| crystal | space group | system | functional | remark | result |
|---|---|---|---|---|---|
| Ni3Si4 | P-1 | neutral Ni vacancy (8-fold site), 35-atom cell, Ni-rich | r2SCAN | - | formation enthalpy 2.4 eV |
| In5SbTe9 | P31m, no. 157 | - | PBEsol+D3(BJ) | doubtful: it includes the strain energy of another functional's geometry | ΔE_mix vs. P-3m1 Sb2Te3 and P-3m1 In2Te3 -4.947 meV/atom |
| (100)-oriented Co3Ag2Al surface | C2/m, no. 12 | 12.2 Å film | PBEsol | - | D(E) averaged from about 0.2 eV below to about 0.2 eV above E_F 0.952 states/eV per atom; spin polarization near the Fermi level -61.72 %; largest local magnetic moment (spin contribution) 1.692 Bohr magnetons |
| Ga2SnBi2 | I4/mmm, no. 139 | - | MACE-MPA-0 (machine-learned potential) | without LO-TO splitting | highest optical phonon frequency at Γ 134 cm⁻¹ |
| ZrFe4P2 | P42/mnm, no. 136 | point defect v_P^{0}, 28-atom cell, from the pure elements | PBEsol | - | formation enthalpy 4.2 eV |
| KGeO6I | P312, no. 149 | point defect O_i^{0}, 27-atom cell | DD-RSH-CAM+SOC | - | theoretical maximum bandgap in the neighbourhood of the Fermi energy 6.347 eV; theoretical E_LUMO − E_HOMO 6.347 eV |
| Ca2IrSn8 | P4/mmm, no. 123 | point defect Sr_Ca, 1 in 8 | PBEsol | - | substitution energy E_sub -0.1 eV |
| Nb2Pt3 | C2/m, no. 12 | - | LDA | - | D(E) averaged from about 0.4 eV below to about 0.4 eV above E_F 0.644 states/eV per atom |
| HfWTi2O8 | P-4m2, no. 115 | point defect N_O (next to 1 Ti and 2 W), 6.25% N | PBEsol | doubtful: the cell isn't fully relaxed | D(E) averaged from about 0.4 eV below to about 0.4 eV above E_F 0.248 states/eV per atom |
| Hf3Zr3Ga2O2 | Cm, no. 8 | - | SevenNet-l3i5 (machine-learned potential) | doubtful: it relaxed to a cell whose proportions differ from the given one's by over 8% | mean atomic volume 17 Å³ per atom |
| (10-10)-oriented Fe2PtNi surface | R-3m, no. 166 | 5.3 Å film | PBEsol | - | magnetization M 1.7 μ_B/atom |
| Hf2Ti3Al2C3 | R-3m, no. 166 | point defect Al_Ti^{0} (6-fold site), 40-atom cell, from the pure elements | r²SCAN+SOC | doubtful: it includes the strain energy of another functional's geometry | formation enthalpy 3.0 eV |
| AuCu3Sn4 | P-3m1, no. 164 | point defect v_Sn^{0} (site 2 of 4), 48-atom cell, from the pure elements | SevenNet-0 (machine-learned potential) | - | formation enthalpy 1.2 eV |
| 3R graphite (C) | - | point defect Li_C, 1 in 50 | r2SCAN | - | net spin magnetization integrated over the cell 3 Bohr magnetons; largest local magnetic moment (spin contribution) 0.379 Bohr magnetons |
| (110)-oriented Co4Pt surface | I4/m, no. 87 | 8.0 Å film | r2SCAN | doubtful: it includes the strain energy of another functional's geometry | surface energy 2.5 J/m^2 |
| (001)-oriented LaCrS3 surface | Pnma, no. 62 | 19.4 Å film | r2SCAN | - | largest local magnetic moment (spin contribution) 2.937 Bohr magnetons |